formula, theory, remark, static relative permittivity εr
"amorphous HfScOxNy (Hf:Sc = 67:33, O:N = 77:23)", DFT-r2SCAN, a learned potential made the glass, 21.9